When tellurium incorporated on the phosphorus sublattice (next to 1 Al and 3 Ga) in monoclinic Al1 Ga2 P3 (space group Cm, no. 8) (1-in-15 replacement) is calculated with DFT (PBE) (remark: doubtful), the substitution energy is 1.52 eV.